free-standing (001) slab of polar orthorhombic (Pca21) ZrO2 with 4 cation layers, polar axis ∥ c, bare, relaxed in-plane cell, as-cut areas, +/− faces defined by as-cut P by r²SCAN+rVV10 (remark: this method missed its lab check; the film left that phase as it relaxed, and what it became depends on the search) -> cation interlayer relaxation Δd_1,2 vs. bulk (counted from the P+ surface) -4.0 %, cation interlayer relaxation Δd_2,3 vs. bulk (counted from the P+ surface) 13.5 %, cation interlayer relaxation Δd_3,4 vs. bulk (counted from the P+ surface) -4.0 %
the reaction SiHF2* → SiF2* + H* on Si-terminated IrSi(011) (axes b < a < c) by r²SCAN+rVV10//rev-vdW-DF2 (remark: the same calculation in rev-vdW-DF2 missed its lab check; the barrier may be far too high, as the path may not begin at the reactant's lowest pose) -> transition-state energy relative to the adsorbed reactant 0.45 eV
tungsten (110) surface, bare before adsorption, with 4.7 × 10¹⁴ Cl atoms/cm² adsorbed, surface area of 0.85 nm² per cell by rev-vdW-DF2//r²SCAN+rVV10 (remark: r2SCAN+rVV10 missed its lab check on level shifts) -> work function Φ 4.51 eV, change in work function from the unmodified surface -0.49 eV
C-type Sc2O3, Sc-site La, at the 8a Wyckoff position with 6 O nearest neighbours, average distance 2.12 Å by r²SCAN -> lanthanum Bader net charge at a total defect charge of 0 2.09 e